With DFT (r2SCAN), we obtain for the I2 stacking fault on (0001) in InN (P63mc) an expansion normal to the fault of 0.038 Å and a step in an electron's potential energy across the fault (going towards the cation face) of -0.190 eV.